Simulation summary

Within HSE06, a V_Cl⁰ center in TlCdCsCl6 in P312, #149 (27-atom host supercell, chemical potentials taken from the elemental phases) is found to have an energy of formation of 1.56 eV.
Within r2SCAN, a V_Ge⁰ center (site 3 of 5) in SnGe5Si8 in R3m, #160 (42-atom host supercell, chemical potentials taken from the elemental phases) (remark: doubtful: a label or description may not fit the structure that was computed) is found to have an energy of formation of 1.36 eV.
Within PBEsol, the (100) face of rubidium silver bismuth chloride in I4/m, #87 (7.3-Å-thick slab) is found to have an electron affinity of 3.53 eV.
Bi4S3Se3 in Pmc2_1, #26 was studied in PBEsol, where its heat of formation equals -0.38 eV atom⁻¹.
The (001) surface of RuAl2 in Fddd (8.8 Å film) was studied in r2SCAN, where its E_surf equals 2.06 J/m2.
Within SG4, the (001) surface of UB2C in Pmma (8.1 Å film) is found to have a D(E) averaged from about 0.2 eV below to about 0.2 eV above EF of 1.250 states/eV per atom.
Within r2SCAN, a Ti_Zr center in dizirconium carbide in P-3m1, #164 (5.56% Ti substitution) is found to have a D(E) averaged from about 0.4 eV below to about 0.4 eV above EF of 0.744 states/eV per atom.
Within r2SCAN+D4, a Se_Te center (site 4 of 5) in Zn3Cd2Te5 in R3m, #160 (1 of 20 replaced) is found to have a substitution energy E_sub of -0.28 eV.
Within PBEsol, BeY3CrS7 in P63 (remark: not the ground state) is found to have a maximum site-projected spin moment of 2.667 μ_B.
A V_F⁰ center in AlSeO4F in P-1, #2 (cell size N_atoms = 28) was studied in r2SCAN+D3(BJ)-ATM (remark: doubtful: the cell, or its vacuum, may be too small for this result), where its maximum site-projected spin moment equals 0.294 μ_B.
Within HSE03, Cu2ZnSiSe4 in Fmm2 is found to have a computed band gap of 1.39 eV. Experiment gives Cu2ZnSiSe4 (wurtz-stannite, Pmn21) a band gap of 2.2 eV (300 K, indirect).
Within r2SCAN+D3(BJ)-ATM, the (001) face of BeLiN in P2_1/c, #14 (7.1-Å-thick slab) is found to have an E_surf of 2.87 J/m2.
A neutral C interstitial in TiCu6Al6 in C2/m (26-atom cell) was studied in r2SCAN, where its D(E) averaged from about 0.4 eV below to about 0.4 eV above EF equals 0.294 states/eV per atom.
A Zn_Si center (site 2 of 2) in Ru5TiSi4 in P4/mmm, #123 (1 of 16 replaced) was studied in PBEsol (remark: doubtful), where its substitution energy E_sub equals 0.82 eV.
Within HSE06, the (001) face of Ga2Au4Y3 in C2/m, #12 (7.7-Å-thick slab) is found to have a computed band gap of 0.00 eV.
The (110) face of PdLiH in P4/mmm, #123 (3.9-Å-thick slab) was studied in HSE06, where its computed band gap equals 0.35 eV.
IrV2Te6 in C2/m, #12 was studied in PBEsol, where its bulk elastic modulus equals 73 GPa.
Within vdW-DF2, Pt4Co3W2 in C2/m, #12 is found to have a computed band gap of 0.00 eV.
MoHfCN in P31m, #157 was studied in MACE-MPA-0 (machine-learned potential), where its G_VRH equals 56.02 GPa, its E_Hill equals 153.4 GPa, its elastic tensor component C11 equals 277.8 GPa, its elastic tensor component C12 equals 179.4 GPa, its elastic tensor component C13 equals 124.1 GPa and its elastic tensor component C33 equals 347.4 GPa.
The (101) face of RhNb in P4/mmm, #123 (9.1-Å-thick slab) was studied in HSE12s+SOC (remark: doubtful: it includes the strain energy of another functional's geometry), where its E_surf equals 2.48 J/m2.
The (11-20) face of TlLiKSb in R3m, #160 (7.1-Å-thick slab) was studied in LDA (remark: doubtful: it includes the strain energy of another functional's geometry), where its E_surf equals 0.45 J/m2.
Within HSE06, an Ag_Au center in Au6MgBa2Si in R-3m, #166 (1 of 18 replaced) is found to have a substitution energy E_sub of 0.56 eV.
Within r2SCAN-L, PdTiZr in I4mm, #107 is found to have a D(E) averaged from about 0.4 eV below to about 0.4 eV above EF of 0.800 states/eV per atom.
The (100) face of MoNb8 in I4/mmm, #139 (9.8-Å-thick slab) was studied in r2SCAN+SOC, where its electron work function equals 3.62 eV.